DFT results

compound	symmetry	case	theory	remark	result	observed
trigonal Ge₂SbGaTe₅	#156	Mg_Ga defect, 1-in-4 replacement	rev-vdW-DF2	-	density of states within about 0.4 eV of the Fermi level 0.330 states/eV per atom	-
cubic Cr₃Ga	#223	Ge_Ga defect, 1-in-8 replacement	PW91	-	density of states within about 0.4 eV of the Fermi level 0.670 states/eV per atom	-
SnSi2Ge3	P3m1	neutral Si vacancy (site 2 of 2), 24-atom cell	LDA	-	density of states within about 0.4 eV of the Fermi level 0.202 states/eV per atom	-
tetragonal Y₂PtZn	#123	neutral Oᵢ defect, 32-atom supercell	PBEsol	-	density of states within about 0.4 eV of the Fermi level 0.593 states/eV per atom	-
rhombohedral NaLi₆Sc	#166	Ga_Li defect (next to 4 Li, 1 Na and 3 Sc), 1-in-24 replacement	optB86b-vdW	-	density of states within about 0.4 eV of the Fermi level 0.731 states/eV per atom	-
cubic HfZrMo₄	#216	neutral Mo_Hf defect, 24-atom supercell	AM05	-	density of states within about 0.4 eV of the Fermi level 0.679 states/eV per atom	-
monoclinic HfW₂TiSi₄	#6	As_Si defect (site 1 of 8), 1-in-16 replacement	r2SCAN	-	density of states within about 0.4 eV of the Fermi level 0.487 states/eV per atom	-
monoclinic Co₂Ag₂Si₃Ge	#6	-	PBEsol	-	density of states within about 0.4 eV of the Fermi level 0.402 states/eV per atom	-
Pt3Ga	R-3m	-	PBE	-	density of states within about 0.4 eV of the Fermi level 0.580 states/eV per atom	-
cubic TaC	#216	-	PBE	-	density of states within about 0.4 eV of the Fermi level 0.368 states/eV per atom	-
GeSb2Te4	R-3m	neutral Ge-on-Sb antisite, 28-atom cell	PBE	doubtful: the average over energy may be far from the value at the Fermi level itself, and can even change the other way	density of states within about 0.4 eV of the Fermi level 0.429 states/eV per atom	-
orthorhombic Ni₃Fe	#65	-	PBEsol	-	density of states within about 0.4 eV of the Fermi level 1.074 states/eV per atom; spin polarisation near the Fermi level -59.44 %; largest spin moment on one atom 2.634 μB	Ni3Fe (phase not stated): ordered moment 2.97 μB (for Fe, ordered alloy, order about 0.9 assumed, neutron diffraction)
trigonal Si₃C	#156	-	GFN1-xTB (tight binding)	-	density of states within about 0.4 eV of the Fermi level 0.105 states/eV per atom	-
trigonal HfTa₂C₃	#164	neutral V_Hf defect, 24-atom supercell	r2SCAN	-	density of states within about 0.4 eV of the Fermi level 0.236 states/eV per atom	-
6R-CaSi₂	#166	As_Si defect (site 2 of 2), 1-in-16 replacement	r2SCAN	-	density of states within about 0.4 eV of the Fermi level 0.238 states/eV per atom	-
cubic TiCo₄Al	#216	neutral V_Al defect, 24-atom supercell	PBEsol	-	density of states within about 0.4 eV of the Fermi level 1.272 states/eV per atom; spin polarisation near the Fermi level -33.62 %; net spin moment of the cell 9.194 μB; largest spin moment on one atom 0.717 μB	-